compound & symmetry & case & method & remark & result \\
\hline
tin monoxide (SnO) & - & In_Sn in a sheet, 5.56% In doping & PBE+D3(BJ) & doubtful & density of states N(E) averaged over approximately EF ± 0.4 eV 0.088 states/eV per atom \\
VNbO4 & I4_1md & W_Nb, 16.7% W doping & AM05 & - & density of states N(E) averaged over approximately EF ± 0.4 eV 0.434 states/eV per atom; spin polarisation in the vicinity of the Fermi level 79.58 %; total magnetic moment per cell 13 μB; largest local magnetic moment (spin contribution) 1.794 μB \\
CoNiSi4 & P4/mmm & under -1% of biaxial strain in the (001) plane & LDA & - & density of states N(E) averaged over approximately EF ± 0.4 eV 0.190 states/eV per atom \\
TiNbAl6 & P4/mmm & Sn_Al (next to 8 Al and 4 Nb), 1 out of 24 & rev-vdW-DF2 & - & density of states N(E) averaged over approximately EF ± 0.4 eV 0.303 states/eV per atom \\
TaTi2C2Si & P-6m2 & - & GGA-PBE & - & density of states N(E) averaged over approximately EF ± 0.4 eV 0.369 states/eV per atom \\
Ta3CN2 & R32 & V_N×, calculated in a cell of 24 atoms & r²SCAN & - & density of states N(E) averaged over approximately EF ± 0.4 eV 0.413 states/eV per atom \\
titanium nitride (TiN) & - & O_i×, calculated in a cell of 32 atoms & GGA-PBE & doubtful: the k-mesh, or the interpolation on it, may be too coarse & density of states N(E) averaged over approximately EF ± 0.4 eV 0.412 states/eV per atom \\
SnGeSi & P3m1 & neutral Ge vacancy (next to 4 Sn), 24-atom cell & GGA-PBEsol & - & density of states N(E) averaged over approximately EF ± 0.4 eV 0.323 states/eV per atom \\